First-principles data

With DFT (r2SCAN), we obtain for SrFe2OS2 [Pmmn, #59] a mass density of 4.13 g cm⁻³, a signed distance to the hull of all other phases (positive above) of -6 meV/atom and an E_coh of 4.80 eV per atom.
Calculations on FeCo2B [Pnma, #62] with DFT-PBE yield a maximum local magnetic moment of 2.30 μB, a saturation magnetization of 1.43 T, a magnitude of the spin polarization at the Fermi level of 67 % and an energy by which FM order is favored over the best competing order of 90.4 meV per magnetic atom.
Calculations on Pb2OF2 [P42/nmc, #137] with r2SCAN+rVV10 yield a magnetization M of 0.00 μB/atom.
With DFT-PBE, we obtain for TbCu4Au [F-43m, #216] (remark: 4f moments left out) a magnetization M of 0.00 μB/atom.